compound & space group & system & functional & remark & result \\
\hline
wurtzite gallium(III) nitride & - & cadmium-zinc pair (CdGa–ZnGa), total magnetization (μB): 2 for q = 0, 1 for q = -1 & HISS & this method missed its lab check & transition level above valence band (0/-1) 0.59 eV; transition level below conduction band (0/-1) 3.47 eV \\
GaAl₃P₄ & P4̄3m, No. 215 & chromium on the aluminum site (CrAl), ordered alloy & DD-RSH-CAM & less sure for a partly filled d or f shell; this method missed its lab check & transition level above valence band (+1/0) 0.24 eV; transition level below conduction band (+1/0) 2.22 eV; transition level above valence band (0/-1) 1.11 eV; transition level below conduction band (0/-1) 1.35 eV \\
monoclinic zirconium oxide & - & calcium-niobium pair (CaZr–NbZr), ground-state structure at each charge state q & DFT-HSE06 & its two charges lie on unlike sites or axes; not checked against measurements & transition level above valence band (-1/-2) 4.26 eV; pressure coefficient of the transition level's height above the valence band (-1/-2) 11 meV/GPa; pressure coefficient of the transition level's depth below the conduction band (-1/-2) -15 meV/GPa \\
zinc-blende gallium(III) arsenide & - & gallium-on-arsenic antisite defect (GaAs), total magnetization (μB): 0 for q = 0, 1 for q = -1 & HISS & the spin is unsure; this method missed its lab check & transition level above valence band (0/-1) 0.62 eV; transition level below conduction band (0/-1) 1.10 eV \\
1T-hafnium disulphide & P3̄m1, No. 164 & erbium on the hafnium site (ErHf) & DD-RSH-CAM + a hydrogenic model with r2SCAN's band mass & this method missed its lab check; 4f levels left out & transition level above valence band (0/-1) 0.03 eV; transition level below conduction band (0/-1) 2.04 eV \\
C-type lanthanum(III) oxide & - & boron on the oxygen site (BO) & G0W0 from r2SCAN + r2SCAN relaxation energies & r2SCAN misplaces the host's 4f levels; a charge may not be stable; the host's gap may be too narrow; not converged with the cell's size; not checked against measurements & transition level above valence band (+4/+3) 3.35 eV; transition level above valence band (-2/-3) 5.04 eV \\
MgZn₇Se₈ & F4̄3m, No. 216 & gadolinium on the zinc site (GdZn), ordered compound, not a random alloy, Wyckoff site 4b, 4 × Se at d_avg = 2.47 Å & HSE06 + a hydrogenic model with r2SCAN's band mass & the host's gap may be too narrow; this method missed its lab check; 4f levels left out & transition level above valence band (+1/0) 2.47 eV; transition level below conduction band (+1/0) 0.02 eV \\
cubic indium sesquioxide & - & gallium-fluorine pair (Ga_In–Fᵢ), ground-state structure at each charge state q & DFT-HSE06 & not checked against measurements & transition level above valence band (0/-1) 1.19 eV; pressure coefficient of the transition level's height above the valence band (0/-1) -8 meV/GPa; pressure coefficient of the transition level's depth below the conduction band (0/-1) 45 meV/GPa \\
wurtzite aluminium nitride & P6₃mc, No. 186 & molybdenum on the aluminum site (MoAl), total magnetization (μB): 1 for q = +2, 2 for q = +1 & HISS & this method missed its lab check & transition level above valence band (+2/+1) 1.86 eV; transition level below conduction band (+2/+1) 4.76 eV \\
theta-aluminium oxide & - & hafnium-hafnium pair (HfAl–HfAl), ground-state structure at each charge state q & DD-r2SCAN & not checked against measurements & transition level above valence band (+1/0) 6.51 eV; pressure coefficient of the transition level's height above the valence band (+1/0) -8 meV/GPa; pressure coefficient of the transition level's depth below the conduction band (+1/0) 53 meV/GPa \\
Ga₃AlP₄ & P4̄3m, No. 215 & barium on the aluminum site (BaAl), ordered alloy & DD-RSH-CAM & this method missed its lab check & transition level above valence band (+1/0) 0.47 eV; transition level below conduction band (+1/0) 1.90 eV; transition level above valence band (0/-1) 0.98 eV; transition level below conduction band (0/-1) 1.39 eV \\
Rh substituting for Pt next to a Se vacancy in free-standing monolayer 1T-PtSe₂ & - & - & rev-vdW-DF2 & such values missed their lab check & transition level above valence band (+1/0) -0.01 eV; transition level below conduction band (+1/0) 1.32 eV; transition level relative to the vacuum level (+1/0) -5.87 eV; transition level above valence band (0/-1) 0.85 eV; transition level below conduction band (0/-1) 0.46 eV; transition level relative to the vacuum level (0/-1) -5.01 eV \\